Calculated properties

formula & system & method & remark & result \\
\hline
SiClF2 adsorbate on the silicon-terminated (111) face of TiSi2 in the C54 structure & - & rev-vdW-DF2 & this method missed its lab check & formation energy referenced to gas-phase HF, SiH4, HCl and H2 -3.98 eV \\
chlorine-on-oxygen substitutional defect in amorphous indium-gallium-zinc oxide (In:Ga:Zn molar ratio of 3:1:1) & at an O site originally bonded to In at 2.10 Å, In at 2.18 Å, In at 2.23 Å, In at 2.40 Å, Fermi level at the conduction band minimum, against ½Cl2 and ½O2 & DD-PBE0 & a learned potential made the glass; not checked against measurements; one site in one model & formation energy in charge state +1 1.46 eV \\
adsorbed NH2NH on Ir(111) with preadsorbed NH at 7.8 per nm² & 1.03 nm² cell & r2SCAN+rVV10//rev-vdW-DF2 & the same calculation in rev-vdW-DF2 missed its lab check on clean surfaces; the layer rearranges into a higher form than its reference, and a lower one may exist & formation energy w.r.t. NH3(g) + H2(g) 1.56 eV; change in E_ads with respect to the pristine surface (positive = less strongly bound) 1.28 eV \\
MoO2(CH3)I* on Mo(111) & - & r2SCAN+rVV10//rev-vdW-DF2 & the same calculation in rev-vdW-DF2 missed its lab check & formation energy relative to Mo(s), CH4(g), HI(g), H2O(g) and H2(g) -5.46 eV \\
CCCHCHCHCO adsorbed on Cu(111) & - & rev-vdW-DF2 & this method missed its lab check & formation energy relative to CH4(g), H2O(g) and H2(g) 9.84 eV \\
low-density amorphous InGaZnO4 (mass density 5.53 g/cm³) containing an H_i defect & mean over 6 sites with 1 In + 1 Zn around the site, Fermi level at the conduction band minimum, against ½H2 & HSE06 & a learned potential made the glass; not checked against measurements & E_f (q = -1, hydride only at q = -1) 0.79 eV \\
hydrogen interstitial near the interface between orthorhombic Hf0.5Zr0.5O2(100) and amorphous SiO2 & 1.4 Å into the amorphous SiO2 from interface 2, bonded to 1 O at charge +1, bonded to 1 Hf + 1 Zr at charge -1, Fermi level at the VBM of orthorhombic Hf0.5Zr0.5O2, against H2 molecules & HISS & one site in one model; its depth differs with its charge; not checked against measurements & defect formation energy in charge state -1 6.08 eV \\
CH3CH2CO* on Co(0001) & - & optB88-vdW//rev-vdW-DF2 & the same calculation in rev-vdW-DF2 missed its lab check & formation energy relative to CH4(g), H2O(g) and H2(g) 2.23 eV \\
interstitial Cl in amorphous In-Ga-Zn oxide (In:Ga:Zn = 2:1:2) & at a site where it rests at charge -1 as a chloride ion, with Cl bonded to Zn at 2.26 Å, Ga at 2.37 Å, Fermi level at the conduction band minimum, against ½Cl2 & HISS & a learned potential made the glass; not checked against measurements; one site in one model; includes a lasting rearrangement of the glass & formation energy in charge state -1 -0.95 eV \\
nitrogen-on-oxygen substitutional defect in amorphous indium-gallium-zinc oxide (In:Ga:Zn molar ratio of 1:1:2) & at an O site originally bonded to Ga at 1.86 Å, Ga at 1.88 Å, Zn at 1.99 Å, Fermi level at the conduction band minimum, against ½N2 and ½O2 & HSE06 (relaxed in HSE06) & a learned potential made the glass; not checked against measurements, and a related check on crystals missed; one site in one model; includes a lasting rearrangement of the glass & formation energy in charge state +1 6.10 eV \\
CH3C(CH)(CH3)NH2* on Ni(111) & - & optB88-vdW//rev-vdW-DF2 & the same calculation in rev-vdW-DF2 missed its lab check & formation energy relative to CH4(g), NH3(g) and H2(g) 2.33 eV \\
CHNH2* on Ni/Si-terminated NiSi(111) & - & rev-vdW-DF2 & this method missed its lab check & formation energy relative to CH4(g), NH3(g) and H2(g) 0.41 eV \\
C2* on W(110) & - & RPBE//rev-vdW-DF2 & the same calculation in rev-vdW-DF2 missed its lab check & formation energy w.r.t. CH4(g) + H2(g) 1.85 eV \\
substitutional fluorine impurity (F_O) in an amorphous oxide of Ga and Zn in the atomic ratio 1:2 & at an O site originally bonded to Ga at 1.86 Å, Ga at 1.87 Å, Zn at 2.00 Å, Fermi level at the conduction band minimum, against ½F2 and ½O2 & DD-PBE0 & a learned potential made the glass; not checked against measurements; one site in one model; includes a lasting rearrangement of the glass & formation energy in charge state -1 0.12 eV \\
MoH2Cp adsorbed on Mo/N-terminated β-Mo2N(001) & - & optB88-vdW//rev-vdW-DF2 & the same calculation in rev-vdW-DF2 missed its lab check & formation energy with Mo(s), CH4(g) and H2(g) as reference states 3.66 eV \\
atomic C adsorbed on Rh(111) precovered with 3.0 I per nm² & 1.01 nm² cell & RPBE//rev-vdW-DF2 & the same calculation in rev-vdW-DF2 missed its lab check on clean surfaces & formation energy w.r.t. CH4(g) + H2(g) 1.86 eV; change in E_ads with respect to the pristine surface (positive = less strongly bound) 0.10 eV \\
H_i near the a-Al2O3/a-In3GaZn2O8 interface & 3.2 Å into the amorphous Al2O3 from interface 1, bonded to 1 O at charge +1, bonded to 2 Al + 1 Zn at charge -1, Fermi level at the VBM of amorphous In3GaZn2O8, against H2 molecules & HSE06 & one site in one model; its depth differs with its charge; not checked against measurements & defect formation energy in charge state -1 4.81 eV \\
cyclic surface species [C(CH(CH2)2)CHCC(CH3)(O)CHCH] on Ru(10-15) & - & r2SCAN+rVV10//rev-vdW-DF2 & the same calculation in rev-vdW-DF2 missed its lab check & formation energy relative to CH4(g), H2O(g) and H2(g) 8.61 eV \\
Cp adsorbed on Al-terminated Al3Ti(110) & - & RPBE//rev-vdW-DF2 & the same calculation in rev-vdW-DF2 missed its lab check & formation energy w.r.t. CH4(g) + H2(g) 6.44 eV \\
SiFCH3* on Si-terminated TaSi2(10-12) & - & RPBE//rev-vdW-DF2 & the same calculation in rev-vdW-DF2 missed its lab check & formation energy referenced to gas-phase CH4, SiH4, HF and H2 -0.78 eV \\
molecule of O2 occupying an interstice in an amorphous oxide of In and Ga in the atomic ratio 3:1 & at a site beside a void where it rests at charge 0 as a triplet O2 molecule, with O bonded to no metal, and O bonded to In at 2.49 Å, Fermi level at the conduction band minimum, against O2 gas & HSE06 (relaxed in HSE06) & a learned potential made the glass; not checked against measurements, and a related check on crystals missed; without dispersion; one site in one model & formation energy in charge state 0 1.18 eV; formation energy in charge state -1 0.88 eV; formation energy in charge state -2 0.92 eV \\
atomic O adsorbed on Al/Ni-terminated NiAl(110) precovered with 4.3 CO per nm² & 0.94 nm² cell & RPBE//rev-vdW-DF2 & the same calculation in rev-vdW-DF2 missed its lab check on clean surfaces & formation energy w.r.t. H2O(g) + H2(g) -0.65 eV; change in E_ads with respect to the pristine surface (positive = less strongly bound) -0.30 eV \\
CH2 adsorbed on the Si-terminated (112) surface of tetragonal WSi2 & - & rev-vdW-DF2 & this method missed its lab check; the surface itself rearranges & formation energy w.r.t. CH4(g) + H2(g) 0.54 eV \\
Ru(cyclo[CH2CHCHCHCHCH])(CO)3 adsorbed on Al-terminated RuAl(100) & - & RPBE//rev-vdW-DF2 & the same calculation in rev-vdW-DF2 missed its lab check; some starts fell apart, so it may be short-lived & ΔE_form (ref. Ru(s), CH4(g), H2O(g), H2(g)) 13.12 eV \\